BaSe [Fm-3m], on the lattice of PbSe
functional: B3LYP
theoretical band gap: 2.6 eV
lab value: unstrained BaSe (phase not stated): band gap = 3.42 eV (2 K, indirect, X-Γ)

InGa3P3As [Amm2], +1% uniaxial strain along [001]
functional: DFT (PBEsol)
volume: 22 Å³/atom